DFT results

RhNaS₂ (P3̄m1) / DFT (r2SCAN) / bulk modulus K: 75 GPa
GaAl4P4As (Cm), (010) surface, 3.9 Å film / TM (remark: doubtful: it includes the strain energy of another functional's geometry) / surface formation energy: 0.80 J/m²
CuSr₂ (Pnma), Ca substituting for Sr (site 1 of 2), 1 out of 16 / r2SCAN+SOC / density of states within about 0.4 eV of the Fermi energy: 0.811 states/eV per atom
Co₂Si₃ (P3̄m1), (0001) face, film 13.9 angstroms in thickness / DFT (LDA) / magnetization M: 0.06 μ_B/atom
Al₂Mg₃GeO₈ (Cm), neutral Al-on-Mg antisite (site 3 of 3), vs. pure elements, 28 atoms/cell / DFT (LDA) (remark: doubtful: it includes the strain energy of another functional's geometry) / ΔEf: 0.60 eV
Sc3Ru2PdIn3 (P-62m) / PET-OMAD-S (machine-learned potential) / enthalpy of formation: -0.49 eV per atom
PbZrCaSrO₆ (R3) / DFT-PBEsol (remark: doubtful) / harmonic average of the effective mass of holes over crystal directions: 2.140 m_0
MoW₃ (I4/mmm), neutral W vacancy defect (site 3 of 3), in the tungsten-rich limit, using a cell of 32 atoms / r2SCAN+SOC / ΔEf: 3.68 eV
Ca2NbPt3Ge4 (P-4m2), neutral Pt-on-Ge antisite (site 2 of 3), 30-atom cell, from the pure elements / r2SCAN+SOC (remark: doubtful: it includes the strain energy of another functional's geometry) / ΔEf: 0.58 eV
Ga₈N₇P (Cm), neutral N vacancy defect (site 5 of 5), supercell size: 32 atoms / DFT (r2SCAN) / mean outward relaxation of the nearest neighbours around the defect: -0.037 Å / maximum host-atom displacement Δr_max: 0.207 Å
MgCd5S2Te4 (P3m1) / DD-r2SCANH / calculated largest gap near EF: 1.462 eV / calculated ε(lowest unoccupied) − ε(highest occupied): 1.462 eV
CdCu₂GeS₃Te (Cm), (010) face, film 4.0 angstroms in thickness / HISS+SOC / calculated direct band gap: 2.707 eV
ScCaB₄ (P6/mmm) / DFT-PBEsol / C33: 329.1 GPa / C44: 127.7 GPa / Hill-averaged Poisson ratio: 0.138 / polycrystalline longitudinal sound velocity: 10.51 km s⁻¹ / transverse sound velocity vt of the polycrystalline aggregate: 6.814 km s⁻¹ / Debye temperature ΘD from the average sound velocity: 1006 K
Nb3Mo3CuAl (R3), Au substituting for Cu, 1 in 4 / vdW-DF-cx (remark: doubtful: it includes the strain energy of another functional's geometry) / substitution energy E_sub: -0.64 eV
AlGa₆P₄As₃ (Imm2), Zn substituting for Ga (site 6 of 6), 1 out of 12 / hybrid DFT (HSE06) / calculated largest gap near EF: 1.822 eV / calculated ε(lowest unoccupied) − ε(highest occupied): 0.000 eV
BiLaO₂Te (P2₁/m) / hybrid DFT (HSE06) / mean atomic volume: 23.1 Å³/atom
La₆PAs₅ (C2/m), (010) face, film 6.5 angstroms in thickness / GAM (remark: doubtful: it includes the strain energy of another functional's geometry) / surface formation energy: 0.98 J/m²
hexagonal Mn₃Ge (P6₃/mmc), Mg substituting for Ge, 1 out of 6 / DFT-PBEsol / density of states within about 0.4 eV of the Fermi energy: 1.295 states/eV per atom / spin polarization ratio near the Fermi energy: 39.69 % / total spin magnetic moment of the cell: 25.1 μ_B / maximum atom-resolved spin moment: 1.503 μ_B
GaZn₂NO₂ (Cmc2₁), (100) face, film 14.4 angstroms in thickness / DFT (LDA) / EA: 4.61 eV
Ga₃Pt₃Mg (R3̄), (101̄1) face, film 11.0 angstroms in thickness / DFT (r2SCAN) / nearest-neighbor distance averaged over all atoms: 2.509 Å / extent of the slab's atomic coordinates along the surface normal: 9.891 Å / shortest interatomic distance d_min: 2.437 Å
Cd₂RaP₂ (I4/mmm) / DFT (r2SCAN) / calculated direct band gap: 0.928 eV
AuPtNb (Cmcm) / optB88-vdW / density of states within about 0.2 eV of the Fermi energy: 0.626 states/eV per atom
In₂Hf₄BN (P3̄m1) / DFT-PBEsol / enthalpy of formation: -0.79 eV per atom
PdSr₃ (Cmcm), neutral interstitial O atom, in the palladium-rich limit, using a cell of 24 atoms / DFT-PBEsol / ΔEf: -4.72 eV
MnCu4In (P63mc), (10-10) surface, 12.7 Å film / hybrid DFT (HSE06) / density of states within about 0.2 eV of the Fermi energy: 0.276 states/eV per atom / spin polarization ratio near the Fermi energy: -1.88 %
CuAuZr (P6̄m2), Pd substituting for Au, x_Pd = 16.7% / TM / density of states within about 0.4 eV of the Fermi energy: 0.687 states/eV per atom
In₃Se₄ (C2/m), (110) face, film 7.6 angstroms in thickness / DFT (r2SCAN) / surface formation energy: 0.23 J/m²
Mo₂FeKO₈ (P3̄m1), (101̄0) face, film 14.8 angstroms in thickness / DFT (r2SCAN) (remark: doubtful: two programs disagree under PBEsol) / magnetization M: 0.42 μ_B/atom
FePd2Au (P4/mmm), (110) surface, 3.9 Å film / DFT (r2SCAN) / work function: 4.88 eV
Pt₃Ba (R3̄m) / DFT-PBEsol / lowest zone-center optical phonon frequency (negative if imaginary): 25.67 1/cm
Nb₂Si₃C₅ (P3m1), Ge substituting for C (site 3 of 5), 1 out of 20 / DFT (r2SCAN) / unit-cell parameter a: 3.182 Å / unit-cell edge length c: 13.94 Å / mean distance between the dopant and its 4 nearest neighbours: 2.394 Å / lattice volume change on a per-atom basis: 2.701 %
KNaLaNbO5 (P4/nmm), (100) surface, 8.6 Å film / DFT (r2SCAN) / surface formation energy: 0.90 J/m²